Calculated properties

Within r²SCAN, Ga vacancy at the As-type core of the pure-edge Lomer dislocation in GaAs (space group F-43m) (Burgers vector 1/2⟨110⟩, line along ⟨110⟩, glide plane (001), core structure: 5/7 ring, one defect per 16.0 Å of line) (remark: this method missed its lab check in Si; includes the potential of a charged line, which depends on the cell; the crystal between the cell's cores is strongly sheared) is found to have a defect–dislocation interaction energy, attraction counted as positive, Fermi energy 0.24 eV above the valence band edge of 1.91 eV and a defect–dislocation interaction energy, attraction counted as positive, Fermi energy 0.37 eV above the valence band edge of 1.84 eV.
Sc on Si's site at the C core of the basal 90° Shockley partial in SiC (space group P63mc) (4H polytype, Burgers vector 1/3⟨1-100⟩, line along ⟨11-20⟩, glide plane (0001), core structure: glide set, with the double-period reconstruction, one defect per 12.3 Å of line) was studied in r²SCAN (remark: this method missed its lab check in Si), where its defect–dislocation interaction energy, attraction counted as positive, Fermi energy 0.48 eV above the valence band edge equals 1.57 eV and its defect–dislocation interaction energy, attraction counted as positive, Fermi energy 2.4 eV above the valence band edge equals 1.21 eV.
Within dielectric-dependent r²SCAN hybrid on r²SCAN geometries, selenium on the nitrogen sublattice at a threading edge dislocation with b = 1/3⟨11-20⟩ in GaN (space group P6_3mc) (Burgers vector 1/3⟨11-20⟩, line along [0001], glide plane (1-100), core structure: 8 ring, one defect per 10.4 Å of line) (remark: the same calculation in r2SCAN missed its lab check in Si; the clean core has a lower form, which was corrected for; the core shifts or is rebuilt, so it depends on the defects' spacing) is found to have an E_b to the dislocation (q = +1, E_b > 0 attractive) of 2.82 eV.
Interstitial B at the 30° Shockley partial in Ge (space group Fd-3m) (Burgers vector 1/6⟨112⟩, line along ⟨110⟩, glide plane (111), core structure: glide set, with its core atoms paired along the line, one defect per 16.1 Å of line) was studied in HSE06 on r²SCAN geometries (remark: the same calculation in r2SCAN missed its lab check in Si; an electronic state is unsure), where its defect–dislocation interaction energy, attraction counted as positive, Fermi energy 0.11 eV above the valence band edge equals 1.16 eV and its defect–dislocation interaction energy, attraction counted as positive, Fermi energy 0.61 eV above the valence band edge equals 1.96 eV.
Within r²SCAN, interstitial Ag at the perfect 60° dislocation in Si (space group Fd-3m) (Burgers vector 1/2⟨110⟩, line along ⟨110⟩, glide plane (111), core structure: glide set, with a 5/7 ring and its core atoms paired along the line, one defect per 15.4 Å of line) (remark: this method missed its lab check) is found to have a defect–dislocation interaction energy, attraction counted as positive, Fermi energy 0.21 eV above the valence band edge of 1.43 eV and a defect–dislocation interaction energy, attraction counted as positive, Fermi energy 0.34 eV above the valence band edge of 1.43 eV.
Nitrogen on the sulfur site at the undissociated screw dislocation in ZnS (space group F-43m) (Burgers vector 1/2⟨110⟩, line along ⟨110⟩, core structure: shuffle set, in the middle of a six-membered ring, one defect per 15.2 Å of line) was studied in HSE06 on r²SCAN geometries (remark: the same calculation in r2SCAN missed its lab check in Si), where its E_b to the dislocation (q = -1, E_b > 0 attractive) equals 0.15 eV.
The Au vacancy at the 60° 1/2⟨110⟩ dislocation in Au (space group Fm-3m) (dislocation with b = 1/2⟨110⟩ lying along ⟨110⟩ in the (111) slip plane, defect–image distance 8.7 Å along the line) was studied in RPBE on PBEsol geometries (remark: the same calculation in r2SCAN missed its lab check in other metals), where its binding energy to the dislocation (positive = attractive) equals 0.03 eV.
Within r²SCAN, substitutional As on the In site at the In-core 30° Shockley partial in InP (space group F-43m) (Burgers vector 1/6⟨112⟩, line along ⟨110⟩, glide plane (111), core structure: glide set, with its core atoms paired along the line, one defect per 16.7 Å of line) (remark: this method missed its lab check in Si; includes the potential of a charged line, which depends on the cell) is found to have a defect–dislocation interaction energy, attraction counted as positive, Fermi energy 0.56 eV above the valence band edge of 1.75 eV and a defect–dislocation interaction energy, attraction counted as positive, Fermi energy 1.01 eV above the valence band edge of 1.11 eV.
Within HSE06 on r²SCAN geometries, substitutional In on the Al site at the Al-core 90° Shockley partial in AlAs (space group F-43m) (Burgers vector 1/6⟨112⟩, line along ⟨110⟩, glide plane (111), core structure: glide set, with the double-period reconstruction, one defect per 16.1 Å of line) (remark: the same calculation in r2SCAN missed its lab check in Si) is found to have a defect–dislocation interaction energy, attraction counted as positive, Fermi energy 0.94 eV above the valence band edge of 0.34 eV and a defect–dislocation interaction energy, attraction counted as positive, Fermi energy 1.68 eV above the valence band edge of 0.30 eV.
In on Cd's site at the Te core of the 30° Shockley partial in CdTe (space group F-43m) (Burgers vector 1/6⟨112⟩, line along ⟨110⟩, glide plane (111), lowest core structure found, one defect per 18.5 Å of line) was studied in dielectric-dependent r²SCAN hybrid on r²SCAN geometries (remark: the same calculation in r2SCAN missed its lab check in Si; includes the potential of a charged line, which depends on the cell), where its E_b to the dislocation (q = +1, E_b > 0 attractive) equals 0.52 eV.
Within r²SCAN on PBEsol geometries, W-site Ru at an edge dislocation with b ∥ ⟨100⟩ in W (space group Im-3m) (b = ⟨100⟩, ξ ∥ ⟨011⟩, (011) glide plane, defect repeated periodically every 8.9 Å along the line) (remark: this method missed its lab check) is found to have a binding energy to the dislocation (positive = attractive) of 1.69 eV.
Within RPBE on PBEsol geometries, Ta-site Mn at an edge dislocation with b ∥ ⟨100⟩ in Ta (space group Im-3m) (b = ⟨100⟩, ξ ∥ ⟨011⟩, (011) glide plane, defect repeated periodically every 9.3 Å along the line) (remark: the same calculation in r2SCAN missed its lab check) is found to have a binding energy to the dislocation (positive = attractive) of 1.39 eV.
Within dielectric-dependent r²SCAN hybrid on r²SCAN geometries, lithium interstitial at the P-core 90-degree Shockley partial in GaP (space group F-43m) (Burgers vector 1/6⟨112⟩, line along ⟨110⟩, glide plane (111), core structure: glide set, with the double-period reconstruction, one defect per 15.4 Å of line) (remark: the same calculation in r2SCAN missed its lab check in Si; includes the potential of a charged line, which depends on the cell) is found to have a dislocation binding energy with the Fermi level at the middle of the band gap, positive if attractive, defect charge +1 in the bulk and -1 at the dislocation core of 0.41 eV.
N-site S at a full basal ⟨a⟩ screw dislocation in AlN (space group P6_3mc) (Burgers vector 1/3⟨11-20⟩, line along ⟨11-20⟩, core structure: shuffle set, in the middle of a six-membered ring, one defect per 12.4 Å of line) was studied in dielectric-dependent r²SCAN hybrid on r²SCAN geometries (remark: the same calculation in r2SCAN missed its lab check in Si), where its E_b to the dislocation (q = +1, E_b > 0 attractive) equals 1.27 eV.
Within RPBE on PBEsol geometries, Cu_Nb at the 1/2⟨111⟩ edge dislocation in Nb (space group Im-3m) (dislocation with b = 1/2⟨111⟩ lying along ⟨112⟩ in the (110) slip plane, defect–image distance 8.0 Å along the line) (remark: the same calculation in r2SCAN missed its lab check in other metals) is found to have a binding energy to the dislocation (positive = attractive) of 0.52 eV.
Within r²SCAN, oxygen interstitial at the B-core 30-degree Shockley partial in BAs (space group F-43m) (Burgers vector 1/6⟨112⟩, line along ⟨110⟩, glide plane (111), core structure: glide set, with its core atoms paired along the line, one defect per 13.5 Å of line) (remark: this method missed its lab check in Si; the clean dislocation would itself be charged) is found to have an E_b to the dislocation (q = 0, E_b > 0 attractive) of 2.24 eV.